Calculated properties

- tetragonal NbAu<sub>6</sub>Ni (space group P4/mmm): optB88-vdW DOS within ~0.4 eV of E<sub>F</sub> 1.248 states/eV per atom, DOS spin polarization near E<sub>F</sub> 1.45 %, maximum site-projected spin moment 0.167 μ_B
- rhombohedral Al<sub>4</sub>HfZr<sub>2</sub>C<sub>6</sub> (space group R-3m): HSE06 (remark: doubtful) DOS within ~0.4 eV of E<sub>F</sub> 0.097 states/eV per atom
- hexagonal Ti<sub>2</sub>GaN (space group P6<sub>3</sub>/mmc), Hg<sub>Ga</sub> center, sublattice concentration 1/8: HSE03 DOS within ~0.4 eV of E<sub>F</sub> 0.349 states/eV per atom
- trigonal Hf<sub>2</sub>Zr<sub>3</sub>MoN<sub>6</sub> (space group P31m), neutral V<sub>Hf</sub> center, simulation box of 36 atoms: v2-sregTM DOS within ~0.4 eV of E<sub>F</sub> 0.397 states/eV per atom
- rhombohedral PdTe (space group R3m), Bi<sub>Te</sub> center, doped with 16.7% bismuth: rev-vdW-DF2 DOS within ~0.4 eV of E<sub>F</sub> 0.405 states/eV per atom
- cubic Cu<sub>3</sub>AsS<sub>4</sub> (space group P-43m), C<sub>S</sub> center, sublattice concentration 1/16: LDA DOS within ~0.4 eV of E<sub>F</sub> 0.409 states/eV per atom
- delta-WN (space group P-6m2), B substituting for N, 3.7% B: HSE06 DOS within ~0.4 eV of E<sub>F</sub> 0.391 states/eV per atom
- Mg3Au2In (space group Pmc21), Sn substituting for In, 1 in 4: r²SCAN DOS within ~0.4 eV of E<sub>F</sub> 0.273 states/eV per atom
- tetragonal V<sub>3</sub>Sn (space group P4/mmm), As<sub>Sn</sub> center, sublattice concentration 1/8: HSEsol DOS within ~0.4 eV of E<sub>F</sub> 0.628 states/eV per atom
- Ta6NbWC8 (space group Immm), neutral Nb-on-Ta antisite (site 2 of 3), 32-atom cell: r²SCAN DOS within ~0.4 eV of E<sub>F</sub> 0.333 states/eV per atom
- orthorhombic TaRhNi<sub>2</sub> (space group Amm2), neutral V<sub>Ni</sub> center (site 1 of 3), simulation box of 32 atoms: r²SCAN DOS within ~0.4 eV of E<sub>F</sub> 0.483 states/eV per atom
- V5GaGe2 (space group C2/c), neutral Ge-on-Ga antisite, 32-atom cell: HSE06 DOS within ~0.4 eV of E<sub>F</sub> 0.538 states/eV per atom